Simulation summary

orthorhombic ZrNiSi in Pnma by SOGGA -> mean atomic volume 14.5 Å^3/atom
AgIn5 in I4/mcm by GGA-PBEsol -> mean atomic volume 24.2 Å^3/atom
Mn5Co6Ge in Immm by GGA-PBEsol -> mean atomic volume 11.2 Å^3/atom
Mn2Co3Si in Cmmm, +3% biaxial strain in the (001) plane by GGA-PBEsol -> mean atomic volume 11.2 Å^3/atom
Sc2In2N3F3 in C2 by PET-MAD-S 1.6+D3(BJ) (machine-learned potential) -> mean atomic volume 13.5 Å^3/atom
orthorhombic La₂YBiO₄Te₂ in Amm2 by GGA-PBEsol -> mean atomic volume 20.4 Å^3/atom
hexagonal PbCdSe₂ in P6₃mc by DFT-LDA -> mean atomic volume 28.9 Å^3/atom
rhombohedral ScAsO₃ in R3m by PBEsol0+SOC -> mean atomic volume 14.1 Å^3/atom